{"compound": "gaseous Zr(NMe2)3(O2CH)", "system": "name: tris(dimethylamido)(formato)zirconium", "method": "ωB97X-D3(BJ)", "shortest Zr-N distance (center to ligand) [Å]": 2.015, "longest Zr-N distance (center to ligand) [Å]": 2.034, "shortest Zr-O distance (center to ligand) [Å]": 2.279, "longest Zr-O distance (center to ligand) [Å]": 2.344, "smallest N-Zr-N angle [degrees]": 102, "largest N-Zr-N angle [degrees]": 110}